DFT results

Ga8La3Rh3 in C2/m, #12 by r2SCAN meta-GGA -> volume 19.2 A^3/atom